Crystal & Symmetry & Case & Theory & Theoretical band gap [eV] & experiment \\
\hline
Al2MgB6 & - & slab model of the (10-10) surface, about 14 Å thick ({11-20} on the underlying hexagonal axes), with Sn for the outermost Al & SG4 & 0.0 & - \\
Cs4Sn2BrCl3I4 & C2/m & - & TM & 1.5 & - \\
monoclinic Y2SrF8 & C2 & - & HSE12 & 9.5 & - \\
tetragonal Ti2Sr3O6 & I4/mmm & - & HISS & 0.0 & - \\
tetragonal ordered GaAs0.5Sb0.5 & I-42d & (110) surface, 4.2 Å film & TASK & 1.9 & bulk GaAs0.5Sb0.5 (alloy, F-43m): band gap 0.81 eV \\
orthorhombic IrWNbTa2 & Fmm2 & - & HSEsol+SOC & 0.0 & - \\
SrMgZn2Si2 & P-3m1 & (11-20) surface, 8.4 Å film & WC & 0.0 & - \\
Ge3Si3C2 & Pm & - & hybrid DFT (HSE06) & 0.0 & - \\
tetragonal FeMnBaP2 & I-4m2 & (100) surface, 7.6 Å film & BEEF-vdW & 0.0 & - \\
hexagonal Al3RhLa3Ge2 & P-62m & - & HISS & 0.0 & - \\
Cd4Si3GeP4As4 & P1 & - & PBE0 & 2.4 & - \\
monoclinic Ru6Ta5Zr & P2/m & (001) surface, 13.6 Å film & HISS & 0.0 & - \\